DFT results

crystal, space group, case, method, remark, smallest-magnitude principal value of the ²⁷Al hyperfine tensor [MHz], aluminum-27 A-tensor principal value ranked second by magnitude [MHz], largest-magnitude principal value of the ²⁷Al hyperfine tensor [MHz]
alpha-Al2O3, R-3c, "C on O's site next to Ga on Al's site, charge -1, spin 1/2, about C1 symmetry, nucleus: Al with 5 O at 1.85 to 2.10 Å and 1 C at 1.98 Å, 1.98 Å from the atom with the most spin", HSE06, the isotropic part lacks core polarization, 38.5, 38.9, 56.2
wurtzite AlN, P63mc, "Mo substituting for Al (MoAl), charge -1, spin 2, about C1 symmetry, nucleus: Al with 4 N at 1.82 to 1.90 Å, 3.19 Å from the atom with the most spin", HSE06, the isotropic part lacks core polarization, 5.98, 7.04, 7.85